We ran optB88-vdW//r2SCAN+rVV10 on H2 adsorbed on a full inhibitor layer of diethyl sulfide (bound by Et2S → C2H5S* + C2H5*; 2.5 per nm²) on clean Ru(0001) (cell footprint 1.57 nm²) (remark: r2SCAN+rVV10 missed its lab check on layers' densities and losses; a bond of the adsorbed molecule is much longer than in the gas; the reference surface relaxed to a lower form) and found that its adsorption energy for molecular (undissociated) adsorption, negative if favourable is -0.28 eV.
We ran transition-state theory on optB88-vdW//r2SCAN+rVV10 on the reaction O-H* + MoO2Cl2 → O-MoO2Cl* + HCl at a full inhibitor layer of octylphosphonic acid (bound by OctPO3H2 + OH* → PC8H18O3* + H2O; 4.1 per nm²), less one molecule per cell, on amorphous SiO2 surface bearing 4.1 OH groups per nm² (1.45 nm² supercell, gas pressure 10 Pa) (remark: not checked against measurements; from a constrained structure, not a true saddle; one patch of a glass that a learned potential made; the reference layer relaxed to a lower form; the slab has a lower form; the top may be a constrained point on the way into the layer; with estimated vibrations) and found that its log10[k(400 °C)/s⁻¹] for the adsorbed precursor state reacting is 10.5, its log10 of the backward rate constant (s⁻¹) at 400 °C is 11.4 and its log10 of the reactive sticking probability at 400 °C is -3.1.
We ran transition-state theory on rev-vdW-DF2//r2SCAN+rVV10 on the reaction Mo(cht)(CO)3 → C10H7MoO3* + H* (by C-H scission; Mo(cht)(CO)3 = tricarbonyl(cycloheptatriene)molybdenum) at a full inhibitor layer of pyridine (bound by pyridine → C5H4N* + ½ H2; 4.7 per nm²) on clean W(110) (1.48 nm² supercell, gas pressure 10 Pa) (remark: not checked against measurements; a product has no bond to the surface, and might desorb; the inhibitors move aside, over an unknown barrier; the reference layer relaxed to a lower form; with estimated vibrations) and found that its base-10 logarithm of the per-site net rate in s⁻¹ at 150 °C, assuming no competing reactions is -31.6, its base-10 logarithm of the per-site net rate in s⁻¹ at 250 °C, assuming no competing reactions is -26.5 and its base-10 logarithm of the per-site net rate in s⁻¹ at 350 °C, assuming no competing reactions is -23.0.
We ran r2SCAN+rVV10 on the reaction SiH3Cl → SiH3* + Cl* on amorphous HfO2 surface bearing 6.7 OH groups per nm² (cell footprint 1.19 nm²) (remark: one patch of a glass that a learned potential made; other bonds change too) and found that its length of the new Si-O bond in the product is 1.63 Å and its length of the new Cl-Hf bond in the product is 2.58 Å.
When MoCl5 adsorbed on a full inhibitor layer of 1,3-diisopropylimidazol-2-ylidene (bound by IiPr → C9H15N2* + ½ H2; 1.7 per nm²) on bare TiN(100) slab (1.78 nm² supercell, gas pressure 10 Pa) is calculated with transition-state theory on r2SCAN+rVV10 (remark: not checked against measurements; its electronic state is in doubt; with estimated vibrations), the lg θ_eq for molecular adsorption at 400 °C, with no reactions considered is 0.0.
When the reaction HfCp(OMe)3 → Hf(C5H5)(OMe)2* + OMe* (HfCp(OMe)3 = (cyclopentadienyl)trimethoxohafnium) at a full inhibitor layer of butanethiol (bound by BuSH → C4H9S* + ½ H2; 6.1 per nm²) on clean Cu(111) (1.48 nm² supercell, gas pressure 10 Pa) is calculated with transition-state theory on optB88-vdW//r2SCAN+rVV10 (remark: not checked against measurements; a surface atom is drawn up, over an unknown barrier; from a constrained structure, not a true saddle; the final products' energy is unknown; with estimated vibrations), the base-10 logarithm of the per-site net rate in s⁻¹ at 150 °C, assuming no competing reactions is -42.0, the base-10 logarithm of the per-site net rate in s⁻¹ at 250 °C, assuming no competing reactions is -34.8 and the base-10 logarithm of the per-site net rate in s⁻¹ at 350 °C, assuming no competing reactions is -29.8.
We ran HSE06-D3(BJ)//r2SCAN+rVV10 on the reaction O-[C3H9Si]* + MoO2Cl2 → O-MoOCl2(O[C3H9Si])* at a full inhibitor layer of (dimethylamino)trimethylsilane (bound by SiMe3(NMe2) + H* → SiC3H9* + C2H7N; 2.8 per nm²), less one molecule per cell, on hydroxylated wurtzite ZnO(0001) (5.6 bridging OH/nm²) (cell footprint 1.44 nm²) (remark: not checked against measurements; other bonds change too; the polar slab has an unscreened field) and found that its ΔE, separated reactants → adsorbed products is -1.90 eV.